## orthorhombic platinum silicide, gold-on-platinum substitution, 1 out of 16
DFT (PBEsol) results
average DOS within approximately ±0.4 eV of the Fermi level: 0.255 states/eV per atom